Calculations on a Sc_Ga center in hexagonal gallium nitride (neutral defects, 1 × 10²⁰ cm⁻³, directionally averaged) with HSE06 (partly with r²SCAN force constants) + T-matrix and Boltzmann transport (remark: the same calculation in r2SCAN missed its lab check; from a small supercell, whose images affect the defect strongly) yield a lattice thermal conductivity suppression (1 − κ_L/κ_L,0) at 300 K of 26 % and a thermal resistivity increment ΔW (300 K) of 1.5 m K/kW.
Calculations on O on P's site in zinc-blende AlP in F-43m (charge +1, O relaxed off the site, no free-carrier scattering, 1e20 defects/cm³) with r²SCAN + T-matrix and Boltzmann transport (remark: this method missed its lab check on dopants that give free carriers; the defect's scattering is probably a little low) yield a lattice thermal conductivity suppression (1 − κ_L/κ_L,0) at 300 K of 52 % and a thermal resistivity increment ΔW (300 K) of 10 m K/kW.
Calculations on a Gd_Si center in 4H-silicon carbide (polytype 4H, cubic (k) Si site, charge state -1, N_def = 1E20 cm^-3, direction-averaged, carrier scattering of phonons omitted) with PBEsol (partly with r²SCAN force constants) + T-matrix and Boltzmann transport (remark: the same calculation in r2SCAN missed its lab check on dopants that give free carriers; the defect's scattering is probably a little low; from a small supercell, whose images affect the defect strongly) yield a lattice thermal conductivity suppression (1 − κ_L/κ_L,0) at 300 K of 71 % and a thermal resistivity increment ΔW (300 K) of 5.6 m K/kW.
Calculations on a Pb_Si center in diamond cubic silicon in No. 227 (electrically neutral, 1x10^20 defects/cc) with PBEsol (partly with r²SCAN force constants) + T-matrix and Boltzmann transport (remark: the same calculation in r2SCAN missed its lab check) yield a lattice thermal conductivity suppression (1 − κ_L/κ_L,0) at 300 K of 61 % and a thermal resistivity increment ΔW (300 K) of 12 m K/kW.